Calculations on Mg substituting for Bi in CoBiAsO5 (P-1) (1 in 4) with PBEsol yield a calculated energy separation between the highest filled and lowest empty states of 0.036 eV. Calculations on the neutral hydrogen interstitial in Zr2TiPdNi3As4 (P1, #1) (supercell size: 33 atoms) with r2SCAN yield a calculated energy separation between the highest filled and lowest empty states of 0.000 eV. With PBE0, we obtain for FeGe5N6O3 (P1, #1) (middle dopant pair) a calculated energy separation between the highest filled and lowest empty states of 2.160 eV, a total magnetic moment per cell of 8 μB and a largest atomic spin magnetic moment of 3.779 μB. With HSE06, we obtain for a gadolinium atom occupying a tungsten lattice site in hexagonal tungsten disilicide (sublattice concentration 1/9) a calculated energy separation between the highest filled and lowest empty states of 0.000 eV. Calculations on a rhenium atom occupying a zirconium lattice site in BZO (I4/mcm, #140) (sublattice concentration 1/6) with HSE06 yield a calculated energy separation between the highest filled and lowest empty states of 1.666 eV, a total magnetic moment per cell of 3 μB and a largest atomic spin magnetic moment of 2.491 μB. Calculations on Zn substituting for V in MgV2O6 (C2/m) (1 in 6) with DD-r²SCANH yield a calculated energy separation between the highest filled and lowest empty states of 2.630 eV. Calculations on an indium atom occupying a lead lattice site in alpha-lead(IV) oxide (Pbcn, #60) (sublattice concentration 1/8) with SCAN+rVV10 yield a calculated energy separation between the highest filled and lowest empty states of 0.000 eV. With r²SCAN+D3(BJ)-ATM, we obtain for a neutral Ga interstitial in Ba3Ru4Ga4 (I-42m) (33-atom cell) a calculated energy separation between the highest filled and lowest empty states of 0.000 eV. Calculations on a cobalt atom occupying a magnesium lattice site in EuMg2H6 (P4/mmm, #123) (sublattice concentration 1/8) with HSE06 yield a calculated energy separation between the highest filled and lowest empty states of 0.000 eV, a total magnetic moment per cell of 29 μB and a largest atomic spin magnetic moment of 6.683 μB. With HSE06, we obtain for a neutral missing antimony atom in Ga2Al3P3Sb2 (Imm2, #44) (supercell size: 30 atoms) a calculated energy separation between the highest filled and lowest empty states of 0.000 eV. With HSE06, we obtain for a zinc atom occupying an indium lattice site in barium indate (C2/c, #15) (sublattice concentration 1/8) a calculated energy separation between the highest filled and lowest empty states of 1.722 eV, a total magnetic moment per cell of 1 μB and a largest atomic spin magnetic moment of 0.578 μB. With SG4, we obtain for AuAsO3 (C2/m, #12) a calculated energy separation between the highest filled and lowest empty states of 0.000 eV. Calculations on a zinc atom occupying an indium lattice site in ordered In0.5Al0.5Bi (I-42d, #122) (sublattice concentration 1/8) with HSE06 yield a calculated energy separation between the highest filled and lowest empty states of 0.000 eV. Calculations on In7P6Sb (R3m, #160) with r2SCAN yield a calculated energy separation between the highest filled and lowest empty states of 0.000 eV. With PBEsol, we obtain for a neutral selenium-on-sulfur antisite defect (site 3 of 3) in ordered PbS0.875Se0.125 (Cmmm, #65) (supercell size: 32 atoms) a calculated energy separation between the highest filled and lowest empty states of 0.112 eV. With TASK, we obtain for an arsenic atom occupying a tellurium lattice site (next to 3 Ge) in Ge2Bi2S2Te3 (R3m, #160) (doped with 16.7% arsenic) a calculated energy separation between the highest filled and lowest empty states of 0.000 eV.